DFT results

Compound	Space group	Case	Functional	Remark	Impurity–vacancy binding energy (positive if attractive) [eV]
AlIr	Pm3̄m	chromium diffusion by exchange with a vacancy, replacing aluminum, with an aluminum-site vacancy as its partner	r2SCAN	not checked against measurements; the ideal crystal is unstable in this method	-0.08